Computed values

* individual Ca atom on a free-standing 1H-WSe2 monolayer in which O occupies one Se site of the upper Se plane: rev-vdW-DF2 on r2SCAN+rVV10 geometries (remark: the same calculation in r2SCAN+rVV10 missed its lab check) binding strength at the deepest site, measured from the isolated atom (positive if bound) 1.60 eV, penetration transition-state energy vs. free atom 3.07 eV, most favorable site energy, adatom on the perfect sheet as reference -0.96 eV, energy at the through-sheet saddle point with respect to an adatom on the defect-free sheet 3.72 eV
* tetragonal (P42/nmc) ZrO2 with Sc on 12.5% of the cation sites and compensating vacancies on 3.12% of the O sites, clamped to the polar phase's (001) plane at -2% biaxial strain, in its own lowest orientation, one quasi-random Zr28Sc4O62 cell: DFT (PBEsol) (remark: not checked against measurements) mean electronic dielectric constant 5.48
* SiH2OCH(CH3)2 adsorbate on the Si/Ti-terminated Ti5Si3(0001) facet: rev-vdW-DF2 (remark: the program warned about an electronic state) maximum Si-H bond length within the adsorbate 1.57 Å
* amorphous In-Zn-O with In:Zn = 1:2, Zn atom (bonded to 4 O; 3.69 Å from the defect) at an O vacancy holding two H (charge +2; as one H on metal and a hydroxyl; the missing O was bonded to 1 In and 3 Zn; nearest metals Zn at 1.9 Å, Zn at 2.0 Å, In at 2.2 Å, Zn at 2.2 Å and Zn at 2.8 Å): HSE06 on r2SCAN geometries (remark: such values missed their lab check; a learned potential made the glass) ⁶⁷Zn NMR quadrupolar coupling parameter C_Q 10.4 MHz